Calculated properties

* HfIn2MgO6 [#146]: HSE06 ΔEf -2.4 eV per atom